r2SCAN meta-GGA gives an O atom (of a hydroxyl; neighbours Ga at 1.85 Å (which has 4 O), Zn at 1.93 Å (4 O); H at 1.014 Å; 1.01 Å from the defect) at interstitial H (charge -1; as a hydroxyl; nearest metals Ga at 2.3 Å, Zn at 2.5 Å, Ga at 2.7 Å, Ga at 2.8 Å and Zn at 3.0 Å) in low-density amorphous InGaZnO4 (4.75 g/cm³) (remark: not checked against measurements; a learned potential made the glass; it may ionize in a larger cell; metals trap two of the electrons, and in HSE06 such forms are almost never as stable as charge +1; includes a lasting rearrangement of the glass; without the cell's charged background, about 0.2 eV higher per unit of positive charge; with the core hole its sign may differ) an O 1s binding energy shift in the initial-state approximation, relative to the O mean in the pristine film of 0.24 eV and an initial-state ΔBE(O 1s) vs. the same atom without the defect of 0.54 eV.